Simulation summary

At the r2SCAN+rVV10 level, a neutral P atom on C's site in H-covered diamond(111) (simulation cell of area 0.88 nm²) (remark: a carrier lies partly on the slab's underside) shows a mean length of the P atom's bonds to the host (in the top atomic layer) of 1.80 Å and a mean length of the P atom's bonds to the host (in the top atomic layer, without that site's H) of 1.78 Å.